## Zn2P2S6 (space group C2/m)
r2SCAN+rVV10 results
density ρ: 3.23 g/cm³
signed distance to the hull of all other phases (positive above): -3 meV per atom
cohesive energy: 3.42 eV per atom
lab value: density 3.207 g/cm³ (monoclinic, calculated from lattice parameters, X-ray)